First-principles data

Crystal & Symmetry & Case & Functional & Result \\
\hline
Fe$_2$NiB$_3$ & Cmcm, #63 & -1.5% equibiaxial strain in (001) & MACE-MPA-0 (machine-learned potential) & strain energy E$_s$ 3.203 meV/atom; average of the two in-plane principal stresses (tension taken as positive) -4.429 GPa \\
In$_3$P$_2$As & P3m1, #156 & -0.5% equibiaxial strain in (0001) & SevenNet-l3i5 (machine-learned potential) & strain energy E$_s$ 0.489 meV/atom; average of the two in-plane principal stresses (tension taken as positive) -0.583 GPa \\
NiAs-type manganese monoselenide & - & -0.5% [1$\bar{1}$00] uniaxial strain & PET-OMat-S (machine-learned potential) & strain energy E$_s$ 0.087 meV/atom; uniaxial stress (tension positive) -0.315 GPa \\
IrPtSi$_2$ & P2$_1$/m, #11 & -0.75% equibiaxial strain in (100) & PET-MAD-S 1.6 (machine-learned potential) & strain energy E$_s$ 1.781 meV/atom; average of the two in-plane principal stresses (tension taken as positive) -2.569 GPa \\